Computed values

Compound & Space group & System & Functional & Remark & Result \\
\hline
MgZr3 & Pmmn & (001) surface, 11.0 Å film & r2SCAN & - & electronic DOS in a window of about ±0.2 eV centered on the Fermi energy 0.872 states/eV per atom \\
NbCu$_{2}$Zn$_{3}$ & P4/mmm & (110) facet, 6.0 Å thin film & r2SCAN & doubtful & electronic DOS in a window of about ±0.2 eV centered on the Fermi energy 0.667 states/eV per atom \\
LaRuZn & - & film, in (10$\bar{1}$0) orientation,, ca. 12 Å thick, in the ordered crystal's own setting, outermost La sites occupied by Pr & PBEsol & doubtful & electronic DOS in a window of about ±0.2 eV centered on the Fermi energy 1.069 states/eV per atom; highest spin magnetic moment among all atomic sites 1.094 Bohr magnetons \\
RuRh$_{2}$Pt & P4mm & - & r2SCAN & - & electronic DOS in a window of about ±0.2 eV centered on the Fermi energy 1.136 states/eV per atom; mean carrier speed at the Fermi energy 4.564 10⁵ m/s \\
Pt$_{2}$CuIn$_{4}$ & R$\bar{3}$m & (11$\bar{2}$0) facet, 10.7 Å thin film & PBEsol & - & electronic DOS in a window of about ±0.2 eV centered on the Fermi energy 0.463 states/eV per atom \\
AgAl$_{4}$ & I4/mmm & - & mBEEF & doubtful & electronic DOS in a window of about ±0.2 eV centered on the Fermi energy 0.314 states/eV per atom \\
ordered LaIn$_{0.5}$Ga$_{0.5}$ & Fm$\bar{3}$m & (110) facet, 16.2 Å thin film & PBEsol & - & electronic DOS in a window of about ±0.2 eV centered on the Fermi energy 0.770 states/eV per atom \\
ScPd$_{4}$Au$_{5}$ & P$\bar{1}$ & (001) facet, 12.1 Å thin film & HSE06 & - & electronic DOS in a window of about ±0.2 eV centered on the Fermi energy 0.270 states/eV per atom \\
NbSn$_{2}$S$_{6}$ & P$\bar{3}$1m & isolated sheet, 1-layer slab & LDA & - & electronic DOS in a window of about ±0.2 eV centered on the Fermi energy 0.240 states/eV per atom \\
Sc$_{2}$Co$_{2}$Si & C2/c & (100) facet, 12.7 Å thin film & TASK & - & electronic DOS in a window of about ±0.2 eV centered on the Fermi energy 0.807 states/eV per atom \\
Hf3Si2 & P4/mbm & (101) surface, 8.0 Å film & PBEsol & - & electronic DOS in a window of about ±0.2 eV centered on the Fermi energy 0.811 states/eV per atom \\
MoRh$_{2}$Co & I4/mmm & - & PBEsol & - & electronic DOS in a window of about ±0.2 eV centered on the Fermi energy 0.909 states/eV per atom; mean carrier speed at the Fermi energy 3.449 10⁵ m/s; spin polarisation near the Fermi level -15.69 %; isotropic shear modulus μ (Hill approximation) 144.8 GPa; Young's modulus E in the Hill approximation 370.2 GPa; elastic stiffness constant C$_{11}$ 398.6 GPa \\